With DFT-HSE06, we obtain for S$_4$TaTl$_3$ in P$\bar{4}$3n a calculated minimum direct energy gap of 2.09 eV. Measurements on S4TaTl3 (I-43m) find a band gap of 2.6 eV.

Calculations on La8(CN2)11I2 in C2/m with r²SCAN+rVV10 yield a B$_0$ of 48 GPa.